Calculated properties

D022 Al$_3$V, point defect Zn$_\text{Al}$ (site 2 of 2), site fraction 1/27 by mBEEF => N(E) within ~0.4 eV of E$_F$ 0.312 states/eV per atom
SnSi$_4$Ge$_4$C [Cm, no. 8] by r²SCAN => ρ$_{calc}$ 4.446 g/cm3, average distance from each atom to its closest neighbor 2.241 angstrom, lattice parameter along the a axis 20.04 angstrom, lattice parameter b 3.801 angstrom, lattice parameter c 5.425 angstrom, conventional unit cell angle β 105.3 deg
PbPo [Fm-3m], (001) surface, 16.4 Å film by TASK => ionization energy 4.48 eV
(0001) Zr$_4$Hf$_2$Sc surface [R$\bar{3}$m, no. 166], 17.9 Å thick film by r2SCAN+SOC => vacuum work function 4.37 eV
ordered AlAs$_{0.75}$Sb$_{0.25}$ [Cm, no. 8], point defect S$_\text{As}$ (site 3 of 4), site fraction 1/12 by HSE => ΔE$_{sub}$ 0.60 eV
(110) TcSrO$_3$ surface [C2/m, no. 12], 10.4 Å thick film by HSE => surface energy γ 0.80 J/m²
Pd$_6$ScSb [P4/mmm, no. 123], neutral point defect Sb$_\text{Sc}$, 32-atom simulation cell, with respect to the elemental phases by GGA-PBEsol => defect formation enthalpy ΔH$_f$ 1.88 eV
AgKRbP [P2$_1$/m, no. 11] by DD-RSH-CAM => theoretical largest E$_g$ near the Fermi energy 2.267 eV, theoretical highest occupied to lowest unoccupied eigenvalue gap 2.267 eV